Q: What does ωB97X-D3(BJ) give for the gas-phase oxidative addition NbCp(CO)3 + CH3OH → NbH(CH3O)Cp(CO)3?
A: The net atomic charge of Nb in the product from Hirshfeld population analysis is 0.41 e.

Q: What does ωB97X-D3(BJ) give for the gas-phase oxidative addition NbHCp2 + SiH2Cl2 → NbH(SiH2Cl)Cp2Cl (remark: an atom bridges the metal and another atom in the product)?
A: The net atomic charge of Nb in the product from Hirshfeld population analysis is 0.45 e.